Relaxed structures from a DFT study of Fe on Ga's site next to Zn on Ga's site in Ga2O3 (C2/m); on the Ga site with 4 O at a mean 1.84 Å and the Ga site with 6 O at a mean 2.00 Å

They can include metastable forms, forms that only their symmetry keeps from distorting, and reference structures, such as a clean host or a free molecule. Many lattices were held, and may come from another functional. Learned potentials proposed many of the starting structures, and made any amorphous part.

A supercell with the defect (1 Fe, 66 Ga, 102 O and 1 Zn atoms, charge +2, net moment 6 μB), relaxed in HSE06:
170
Lattice="-3.3507 -4.5598 -11.2842 -1.3888 -12.1593 5.641 -10.8679 6.0797 -5.6454" pbc="T T T"
Ga -13.52 1.519 -15.258
O -13.082 -4.554 -13.483
O -13.064 -1.513 -13.491
O -13.055 1.524 -13.488
Ga -10.196 -3.026 -12.919
Ga -10.175 -0.006 -12.943
O -9.19 -1.525 -12.64
O -9.246 -4.559 -12.406
Ga -13.46 -6.073 -12.35
Ga -13.432 -3.023 -12.345
Ga -13.403 0.005 -12.332
O -5.352 -4.546 -11.655
O -11.575 -6.076 -11.635
O -11.547 -3.043 -11.642
O -11.509 0 -11.644
O -7.336 -6.091 -10.994
O -13.616 -7.592 -10.912
O -13.619 -4.564 -10.916
O -7.422 -3.042 -10.915
O -13.57 -1.52 -10.92
Ga -11.771 -7.608 -10.274
Ga -5.52 -6.081 -10.252
Ga -11.778 -4.556 -10.27
Ga -11.681 -10.653 -10.235
Ga -5.547 -3.05 -10.232
Ga -11.676 -1.516 -10.237
Ga -11.676 1.519 -10.24
O -9.745 -7.67 -10.129
O -9.739 -4.529 -10.048
O -3.631 -6.082 -9.909
O -9.754 -1.508 -9.904
O -9.751 1.544 -9.929
Ga -8.721 -9.206 -9.671
Zn -8.618 -6.122 -9.611
Ga -8.712 -2.977 -9.606
Ga -8.778 0.024 -9.618
O -12.015 -12.165 -9.075
O -11.955 -9.098 -9.076
O -5.907 -7.601 -9.101
O -11.914 -6.09 -9.092
O -5.919 -4.576 -9.07
O -11.975 -3.062 -9.084
O -5.923 -1.53 -9.073
O -12.006 0 -9.079
O -12.009 3.04 -9.086
O -8.317 -12.191 -7.872
O -8.351 -9.129 -7.891
O -8.336 -3.087 -7.831
O -8.306 -0.011 -7.846
O -8.367 -6.208 -7.715
Ga -5.461 -13.678 -7.312
Ga -5.461 -10.628 -7.318
Ga -11.551 -9.135 -7.294
Ga -5.437 -7.589 -7.339
Ga -11.553 -6.076 -7.298
Ga -5.44 -4.556 -7.299
Ga -11.555 -3.043 -7.299
Ga -5.446 -1.521 -7.302
Ga -11.545 -0.007 -7.306
Ga -11.519 3.029 -7.32
O -10.539 -4.568 -7.069
O -4.487 -12.151 -7.015
O -10.561 -10.648 -7.02
O -4.474 -9.109 -7.013
O -10.515 -7.602 -7.037
O -4.457 -6.08 -7.009
O -4.454 -3.038 -7.008
O -10.562 -1.531 -7.012
O -10.544 1.505 -7.025
O -10.553 4.56 -7.027
Ga -8.666 -13.7 -6.7
Ga -8.659 -10.682 -6.739
Fe -8.662 -7.609 -6.662
Ga -2.535 -3.036 -6.697
Ga -8.662 -1.516 -6.677
Ga -8.646 1.518 -6.692
Ga -8.677 -4.541 -6.578
O -6.831 -7.6 -6.052
O -6.792 -13.68 -6.009
O -6.814 -10.608 -6.023
O -12.89 -9.109 -6.017
O -12.892 -6.088 -6.026
O -6.783 -4.568 -5.99
O -6.779 -1.534 -5.988
O -6.776 1.514 -5.999
O -8.839 -12.144 -5.292
O -8.847 -9.014 -5.335
O -2.695 -4.557 -5.279
O -2.698 -1.522 -5.291
O -8.816 -0.015 -5.261
O -8.816 3.033 -5.277
O -8.828 -6.023 -5.206
O -8.827 -3.028 -5.245
Ga -6.976 -12.169 -4.595
Ga -6.94 -9.123 -4.59
Ga -13.075 -7.598 -4.601
Ga -6.93 -3.021 -4.575
Ga -6.939 0 -4.587
Ga -6.936 3.03 -4.587
Ga -6.947 -6.044 -4.544
O -5.044 -15.209 -4.259
O -5.076 -12.156 -4.271
O -5.05 -9.108 -4.288
O -11.16 -7.578 -4.299
O -5.04 -6.082 -4.282
O -11.167 -4.547 -4.294
O -5.035 -3.047 -4.255
O -11.168 -1.512 -4.268
O -5.038 -0.01 -4.259
O -11.145 1.521 -4.269
Ga -4.093 -13.675 -3.973
Ga -4.093 -10.639 -3.978
Ga -10.184 -9.088 -3.975
Ga -4.047 -7.598 -3.99
Ga -4.041 -4.565 -3.994
Ga -10.191 -3.03 -3.963
Ga -4.044 -1.528 -4.009
Ga -10.169 0 -3.979
Ga -10.157 3.041 -3.984
Ga -10.195 -6.06 -3.947
O -7.322 -10.628 -3.45
O -7.279 -7.596 -3.448
O -7.252 -4.52 -3.392
O -7.227 -1.515 -3.378
O -7.261 1.502 -3.409
O -3.583 -13.674 -2.217
O -3.58 -10.646 -2.222
O -9.694 -9.114 -2.216
O -3.579 -7.606 -2.222
O -9.712 -6.074 -2.191
O -3.629 -4.546 -2.21
O -9.728 -3.034 -2.195
O -3.652 -1.529 -2.226
O -3.631 1.483 -2.199
Ga -6.839 -10.642 -1.67
Ga -6.824 -7.611 -1.664
Ga -6.846 -4.586 -1.619
Ga -6.862 -1.516 -1.599
O -5.848 -12.16 -1.383
O -5.836 -9.13 -1.393
O -5.838 -6.088 -1.37
O -11.972 -4.548 -1.386
Ga -3.93 -12.159 -1.058
Ga -3.922 -9.125 -1.061
Ga -3.911 -6.09 -1.069
O -5.895 -3.046 -1.116
Ga -10.041 -7.602 -1.038
Ga -10.081 -4.564 -1.045
Ga -3.856 -3.034 -1.036
Ga -3.881 -0.027 -1.028
O -2.032 -9.132 -0.374
O -8.16 -7.6 -0.363
O -2.025 -6.09 -0.378
O -8.202 -4.562 -0.356
O -1.984 -3.07 -0.384
O -4.086 -7.61 0.343
O -4.054 -4.575 0.339
O -4.089 -10.654 0.352
O -10.217 -6.074 0.379
Ga -2.211 -10.637 1.044
Ga -2.207 -7.6 1.041
Ga -2.17 -4.567 1.029
O -6.418 -9.146 1.36
O -6.412 -6.116 1.355
Ga -5.424 -7.639 1.636
Ga -5.426 -10.66 1.653
O -2.543 -12.161 2.199
O -2.561 -9.12 2.197
O -2.561 -6.073 2.193
Ga -2.065 -12.161 3.969

A supercell with the defect (1 Fe, 66 Ga, 102 O and 1 Zn atoms, charge +2, net moment 4 μB), relaxed in HSE06:
170
Lattice="-3.3507 -4.5598 -11.2842 -1.3888 -12.1593 5.641 -10.8679 6.0797 -5.6454" pbc="T T T"
Ga -13.57 1.52 -15.267
O -13.073 -4.548 -13.488
O -13.065 -1.515 -13.496
O -13.072 1.518 -13.507
Ga -10.154 0.007 -12.953
Ga -10.167 -3.034 -12.941
O -9.171 -1.51 -12.662
O -9.191 -4.558 -12.635
Ga -13.412 -6.065 -12.33
Ga -13.398 -3.032 -12.333
Ga -13.395 0.001 -12.345
O -11.492 0.015 -11.667
O -11.529 -6.061 -11.64
O -5.4 -4.562 -11.647
O -11.504 -3.034 -11.641
O -13.583 -7.597 -10.915
O -7.45 -6.09 -10.919
O -13.571 -4.549 -10.922
O -7.443 -3.038 -10.925
O -13.554 -1.51 -10.926
Ga -11.783 -10.634 -10.276
Ga -5.564 -6.089 -10.259
Ga -11.672 1.513 -10.253
Ga -11.703 -7.585 -10.236
Ga -11.682 -4.558 -10.231
Ga -5.576 -3.053 -10.23
Ga -11.661 -1.526 -10.243
O -9.737 1.525 -9.975
O -9.846 -7.557 -9.903
O -3.664 -6.09 -9.905
O -9.749 -1.525 -9.909
O -9.76 -4.565 -9.85
Zn -8.707 -9.041 -9.687
Ga -8.815 -6.112 -9.671
Ga -8.764 -3.043 -9.611
Ga -8.781 -0.001 -9.61
O -11.973 -12.137 -9.092
O -11.996 -9.131 -9.08
O -5.931 -7.61 -9.098
O -12.046 -6.074 -9.055
O -5.933 -4.582 -9.071
O -12.014 -3.039 -9.074
O -5.918 -1.527 -9.074
O -11.986 -0.003 -9.092
O -12.005 3.028 -9.1
O -8.323 -12.125 -7.86
O -8.375 -6.225 -7.787
O -8.3 -3.061 -7.833
O -8.309 0.006 -7.846
O -8.372 -8.94 -7.724
Ga -5.422 -7.597 -7.355
Ga -5.448 -13.669 -7.31
Ga -5.432 -10.631 -7.319
Ga -11.554 -9.124 -7.315
Ga -11.564 -6.061 -7.301
Ga -5.446 -4.566 -7.306
Ga -11.546 -3.042 -7.306
Ga -5.445 -1.529 -7.299
Ga -11.524 -0.009 -7.318
Ga -11.558 3.038 -7.322
O -10.512 -10.619 -7.103
O -4.461 -12.15 -7.009
O -4.46 -9.106 -7.004
O -10.499 -7.595 -6.979
O -4.464 -6.086 -6.998
O -10.544 -4.57 -7.012
O -4.461 -3.052 -7.016
O -10.543 -1.534 -7.016
O -10.556 1.524 -7.037
O -10.582 4.566 -7.037
Ga -8.66 -13.699 -6.698
Fe -8.667 -7.603 -6.66
Ga -2.54 -3.043 -6.705
Ga -8.645 -1.509 -6.688
Ga -8.658 1.524 -6.681
Ga -8.661 -10.682 -6.627
Ga -8.672 -4.515 -6.638
O -6.855 -7.587 -6.07
O -6.794 -13.657 -6.014
O -6.802 -10.583 -6.024
O -12.883 -9.113 -6.033
O -12.895 -6.096 -6.019
O -6.804 -4.609 -6.005
O -6.782 -1.533 -5.995
O -6.776 1.526 -6.002
O -8.829 -12.135 -5.278
O -8.839 -9.015 -5.297
O -8.844 -6.168 -5.307
O -2.69 -4.563 -5.299
O -8.821 -3.067 -5.251
O -2.706 -1.533 -5.287
O -8.824 0.001 -5.276
O -8.831 3.047 -5.279
Ga -6.944 -12.181 -4.579
Ga -6.915 -9.135 -4.56
Ga -13.093 -7.599 -4.601
Ga -6.928 -6.059 -4.572
Ga -6.942 -3.025 -4.562
Ga -6.944 0.004 -4.581
Ga -6.933 3.038 -4.598
O -5.062 -15.194 -4.274
O -5.047 -12.15 -4.277
O -5.026 -9.112 -4.29
O -11.178 -7.596 -4.294
O -5.037 -6.093 -4.273
O -11.15 -4.56 -4.289
O -5.04 -3.054 -4.286
O -11.147 -1.517 -4.267
O -5.034 -0.017 -4.274
O -11.161 1.521 -4.276
Ga -4.065 -13.678 -3.985
Ga -4.04 -10.641 -3.987
Ga -10.207 -9.101 -3.963
Ga -4.022 -7.6 -3.989
Ga -10.206 -6.088 -3.968
Ga -4.037 -4.567 -4.018
Ga -10.176 -3.037 -3.963
Ga -4.048 -1.536 -3.987
Ga -10.165 0.007 -3.98
Ga -10.174 3.04 -3.988
O -7.305 -10.636 -3.445
O -7.244 -7.588 -3.44
O -7.28 -4.578 -3.411
O -7.289 -1.516 -3.42
O -7.272 1.53 -3.431
O -3.598 -4.583 -2.251
O -3.597 -13.684 -2.216
O -3.593 -10.641 -2.215
O -9.702 -9.114 -2.216
O -3.62 -7.589 -2.207
O -9.717 -6.078 -2.212
O -9.716 -3.033 -2.196
O -3.593 -1.535 -2.212
O -3.581 1.513 -2.214
Ga -6.831 -10.647 -1.66
Ga -6.842 -7.615 -1.645
Ga -6.849 -4.549 -1.624
Ga -6.829 -1.517 -1.645
O -5.846 -12.166 -1.385
O -5.844 -9.124 -1.383
O -11.985 -4.554 -1.385
O -5.845 -3.046 -1.367
O -5.889 -6.086 -1.163
Ga -3.931 -12.164 -1.061
Ga -3.919 -9.127 -1.06
Ga -10.077 -7.604 -1.055
Ga -10.085 -4.548 -1.057
Ga -3.914 -3.067 -1.07
Ga -3.929 -0.013 -1.057
Ga -3.874 -6.068 -1.047
O -2.023 -9.135 -0.375
O -8.193 -7.598 -0.371
O -1.991 -6.112 -0.38
O -8.204 -4.573 -0.356
O -2.019 -3.025 -0.384
O -4.058 -7.614 0.348
O -4.007 -4.572 0.272
O -4.087 -10.651 0.351
O -10.27 -6.078 0.355
Ga -2.207 -10.636 1.044
Ga -2.174 -7.597 1.037
Ga -2.19 -4.564 1.014
O -6.399 -6.133 1.237
O -6.4 -9.135 1.364
Ga -5.349 -7.672 1.648
Ga -5.426 -10.669 1.651
O -2.548 -12.156 2.196
O -2.547 -9.112 2.197
O -2.564 -6.071 2.199
Ga -2.104 -12.157 3.975
